Simulation summary

r2SCAN + T-matrix predicts that the Rh(Si) defect in elemental silicon (Si) (q = -1) (remark: not checked against measurements; rough, as its electronic state depends on the k-points; its structure depends on the supercell's size) has a frequency of the lowest phonon-scattering resonance, sharp or broad, determined from scattering phase shifts of 1.9 THz.
PBEsol on HSE06 geometries predicts that the F(N)-Fe(Ga) associate in gallium mononitride (GaN) (charge +1, spin 2, about Cs symmetry, nucleus: Ga with 4 N at 1.92 to 1.96 Å, 3.21 Å from the atom with the most spin, mean of 2 alike) (remark: the isotropic part lacks core polarization) has a ⁶⁹Ga isotropic hyperfine coupling of 15.9 MHz and a dipolar hyperfine coupling T(⁶⁹Ga) (A∥ = A_iso + 2T) of 1.46 MHz.